Computed values

Q: What does HSE06+D3(BJ) give for As (space group P-3m1)?
A: The DOS within ~0.2 eV of EF is 0.074 states/eV per atom.

Q: What does r2SCAN give for BaAu2InSn (100) (space group I-4m2) (6.9 Å thick film) (remark: doubtful)?
A: The DOS within ~0.2 eV of EF is 0.573 states/eV per atom.

Q: What does r2SCAN+SOC give for the (100) surface of Zr5NbC5 (space group C2/m) (14.7 Å film)?
A: The DOS within ~0.2 eV of EF is 0.373 states/eV per atom.

Q: What does HSE06+D3(BJ) give for GeSeTe (space group C2/m)?
A: The DOS within ~0.2 eV of EF is 0.174 states/eV per atom.

Q: What does r2SCAN give for HfZrSi2 (space group P4/mmm)?
A: The DOS within ~0.2 eV of EF is 0.218 states/eV per atom and the ⟨vF⟩ is 4.144 10⁵ m/s.

Q: What does PBEsol give for MgPt3 (space group Pm-3m)?
A: The DOS within ~0.2 eV of EF is 0.866 states/eV per atom and the ⟨vF⟩ is 4.516 10⁵ m/s.

Task: estimate the r2SCAN+rVV10 result for CoNiCu3 (11-20) (space group R3m) (6.2 Å thick film).
Answer: DOS within ~0.2 eV of EF 0.575 states/eV per atom, spin polarization P close to the Fermi level -45.08 % and maximum atom-resolved spin moment 2.115 Bohr magnetons

Q: What does SCAN+rVV10 give for MgAgCu2 (100) (space group I4/mmm) (5.8 Å thick film)?
A: The DOS within ~0.2 eV of EF is 0.335 states/eV per atom.

Q: What does HSE12s give for BaPtGa (100) (space group P4/nmm) (9.3 Å thick film)?
A: The DOS within ~0.2 eV of EF is 0.572 states/eV per atom.

Task: estimate the HSE06 result for Fe2Co3Ni4 (space group C2/m).
Answer: DOS within ~0.2 eV of EF 0.273 states/eV per atom, spin polarization P close to the Fermi level -27.74 % and maximum atom-resolved spin moment 3.308 Bohr magnetons

Q: What does r2SCAN give for a (010) surface slab of Ba2Ag2Sn (thickness t ≈ 13 Å (ordered-cell indices), Cu substitution at the outermost Ag sites)?
A: The DOS within ~0.2 eV of EF is 0.371 states/eV per atom.

Task: estimate the HSE06 result for MgHfPtZn (110) (space group F-43m) (6.8 Å thick film).
Answer: DOS within ~0.2 eV of EF 0.478 states/eV per atom